How well do first-principles methods describe 21H-SiC (P3m1)?

Lattice constant c. Calculations give 52.77 Å with HSE06 and 52.86 Å with r2SCAN. Measurements give 47.75 Å (α, 19-layer) and 47.85 Å (19H).

Lattice constant a. Calculations give 3.074 Å with HSE06 and 3.079 Å with r2SCAN. In the lab it is 3.08 Å (19H).